| compound | symmetry | theory | result |
|---|---|---|---|
| La2RuGe3 | Fmmm | r2SCAN meta-GGA | unscreened Drude plasma energy 2.41 eV; unscreened plasma energy (minimum over polarisation directions) 2.09 eV; lowest-energy plasmon 13.52 eV; solar absorptance of an opaque sample 50 %; luminous transmittance of a 10 nm thick film 27 %; spectral extent of optical hyperbolicity 0.00 eV |
| Sr2Au4Ge3Si | P-4m2 | r2SCAN meta-GGA | unscreened Drude plasma energy 5.05 eV; unscreened plasma energy (minimum over polarisation directions) 4.11 eV; lowest-energy plasmon 12.87 eV; quasi-static Q_LSPR (−ε_1/ε_2) at 633 nm 0.41; solar absorptance of an opaque sample 38 %; luminous transmittance of a 10 nm thick film 36 % |
| ScZrFeRh | P4mm | r2SCAN meta-GGA | unscreened Drude plasma energy 3.43 eV; lowest-energy plasmon 12.61 eV; solar absorptance of an opaque sample 44 %; luminous transmittance of a 10 nm thick film 24 %; interband ε_2 averaged over 800–2500 nm 38 |
| SrHfAs2 | R-3m | r2SCAN meta-GGA | unscreened Drude plasma energy 1.74 eV; unscreened plasma energy (minimum over polarisation directions) 1.46 eV; lowest-energy plasmon 15.18 eV; solar absorptance of an opaque sample 59 %; luminous transmittance of a 10 nm thick film 36 %; spectral extent of optical hyperbolicity 0.00 eV |
| ZrInAl | I41/amd | r2SCAN meta-GGA | unscreened Drude plasma energy 3.49 eV; unscreened plasma energy (minimum over polarisation directions) 3.05 eV; lowest-energy plasmon 14.46 eV; solar absorptance of an opaque sample 44 %; luminous transmittance of a 10 nm thick film 21 %; spectral extent of optical hyperbolicity 0.00 eV |
| LaY3Bi4 | Cmmm | r2SCAN+rVV10 | unscreened Drude plasma energy 1.83 eV; lowest-energy plasmon 12.85 eV; solar absorptance of an opaque sample 59 %; luminous transmittance of a 10 nm thick film 32 %; spectral extent of optical hyperbolicity 0.00 eV; interband ε_2 averaged over 800–2500 nm 9.4 |
| NbGa2 | Pnma | r2SCAN meta-GGA | unscreened Drude plasma energy 2.79 eV; unscreened plasma energy (minimum over polarisation directions) 2.38 eV; lowest-energy plasmon 16.96 eV; solar absorptance of an opaque sample 48 %; luminous transmittance of a 10 nm thick film 19 %; spectral extent of optical hyperbolicity 0.00 eV |
| Ta2RuPt6 | C2/m | r2SCAN meta-GGA | unscreened Drude plasma energy 3.63 eV; unscreened plasma energy (minimum over polarisation directions) 3.37 eV; lowest-energy plasmon 13.20 eV; quasi-static Q_LSPR (−ε_1/ε_2) at 633 nm 0.01; solar absorptance of an opaque sample 38 %; luminous transmittance of a 10 nm thick film 16 % |